First-principles data

NaV₃O₇ (space group No. 31) | r²SCAN+U | ΔEf -2.4 eV per atom